Calculated properties

| formula | system | functional | distance from Ga to its nearest bonded As neighbour [Å] | maximum bond distance r_max(Ga–As) [Å] | substrate–adsorbate bond distance d(Ga–Cl) [Å] |
|---|---|---|---|---|---|
| clean GaAs(110) | surface Ga atom (bonded to 3 As, and to Cl of the adsorbate; 0.5 Å below the adsorbate-free surface's top heavy atom) beside intact adsorbed HfCl4, coverage 0.74 per nm² | r²SCAN+rVV10 | 2.43 | 2.44 | 2.60 |